Simulation summary

compound  symmetry  system  method  remark  result
tetragonal BaYF5  P4/mmm  -2.25% biaxial strain in the (001) plane  BLYP  -  energy relative to the unstrained structure 9.124 meV per atom; average in-plane stress (tensile positive) -4.409 GPa
Al4CO4  Cmc21  +1.5% uniaxial strain along [001]  CHGNet 0.3.0 (machine-learned potential)  -  energy relative to the unstrained structure 0.767 meV per atom; σ_uniaxial (tensile > 0) 1.304 GPa
monoclinic Ba3MoO6  C2/m  +1.5% biaxial strain in the (001) plane  SevenNet-l3i5 (machine-learned potential)  -  energy relative to the unstrained structure 2.428 meV per atom; average in-plane stress (tensile positive) 1.450 GPa
hexagonal KIF2  P63/mmc  +3% biaxial strain in the (10-10) plane  DFT (r2SCAN)  -  energy relative to the unstrained structure 4.021 meV per atom; average in-plane stress (tensile positive) 0.802 GPa
zinc-blende GaN  F-43m  +1.2% biaxial strain in the (110) plane  GFN1-xTB (tight binding)  -  energy relative to the unstrained structure 2.294 meV per atom; average in-plane stress (tensile positive) 2.318 GPa
hexagonal Te2Se  P63mc  +2% uniaxial strain along [1-100]  DFT (LDA)  -  energy relative to the unstrained structure 1.752 meV per atom; σ_uniaxial (tensile > 0) 0.970 GPa
orthorhombic Ag2HgGeSe2Te2  Fmm2  +3% uniaxial strain along [100]  DFT (r2SCAN)  -  energy relative to the unstrained structure 2.218 meV per atom; σ_uniaxial (tensile > 0) 0.759 GPa
Mo3WO12  Cm  -1.2% biaxial strain in the (001) plane  PET-MAD-S 1.6 (machine-learned potential)  -  energy relative to the unstrained structure 2.213 meV per atom; average in-plane stress (tensile positive) -2.201 GPa
MoPt2-type WPt2  -  -1.5% uniaxial strain along [100]  EAM (force field)  -  energy relative to the unstrained structure 1.912 meV per atom; σ_uniaxial (tensile > 0) -2.603 GPa
In4AlSb5  I-4m2  +0.75% shear strain between [110] and [001]  AM05  -  energy relative to the unstrained structure 0.162 meV per atom; τ 0.207 GPa
trigonal SnC  P3m1  +2.4% biaxial strain in the (0001) plane  DFT (PBEsol)  -  energy relative to the unstrained structure 17.81 meV per atom; average in-plane stress (tensile positive) 7.138 GPa
rhombohedral BaBiO3  -  +0.75% biaxial strain in the (11-20) plane  DFT (PBEsol)  doubtful: the cells may differ in a second way, such as a distortion that only some of them made, so their differences needn't come from the stated change  energy relative to the unstrained structure -1.398 meV per atom